Computed values

At the HSE06 (relaxed in HSE06) + transition-state theory with r2SCAN prefactors level, oxygen vacancy in low-density amorphous InGaZnO₄ (5.24 g/cm³) (simulation cell of 168 atoms, sample ID 1) (remark: a learned potential made the glass; not checked against measurements; corrected for the glass's own relaxation) shows a log10 D_eff [cm²/s] (T = 100 °C, EF = CBM, trapping at q = 0) of -25.2, a log10 D_eff [cm²/s] (T = 200 °C, EF = CBM, trapping at q = 0) of -20.1, a log10 D_eff [cm²/s] (T = 300 °C, EF = CBM, trapping at q = 0) of -16.8 and a log10 D_eff [cm²/s] (T = 400 °C, EF = CBM, trapping at q = 0) of -14.5.